First-principles data

With HSE06, we obtain for a neutral O vacancy (site 5 of 5) in K2N2O5 (space group P1) (54-atom cell, from the pure elements) (remark: doubtful: it includes the strain energy of another functional's geometry) a defect formation energy of 2.55 eV. Calculations on LaZrSbO<sub>6</sub> (space group P312) with r²SCAN (remark: doubtful) yield a directional harmonic mean hole mass ⟨1/m<sub>h</sub>*⟩⁻¹ of 2.117 m0. Calculations on the (110) surface plane of MgY<sub>3</sub>Pd<sub>2</sub>CuAl<sub>2</sub> (space group Amm2) (film thickness 5.7 Å) with PET-MAD-S 1.6 (machine-learned potential) yield a surface energy γ of 1.47 J/m². Calculations on HgZn4Te5 (space group Imm2) with r²SCAN yield a CBM effective mass of 0.09 m0. With HSE12s, we obtain for the (100) surface plane of BaFeCoP<sub>2</sub> (space group I-4m2) (film thickness 3.7 Å) a magnetic moment per atom of 1.00 μB per atom. Calculations on a sheet of PtS2 (space group P63mc) (1 layer) with TASK yield an E<sub>vac</sub> − E<sub>CBM</sub> of 4.33 eV. With PBEsol, we obtain for Sc<sub>2</sub>CrC<sub>2</sub> (space group C2/m) a V/N of 13.0 Å³ per atom. With SOGGA, we obtain for a chlorine-on-sulfur substitution (site 1 of 4) in CsCrP<sub>2</sub>S<sub>7</sub> (space group C2) (1-in-28 replacement) (remark: doubtful: it includes the strain energy of another functional's geometry) a substitution energy of 0.46 eV.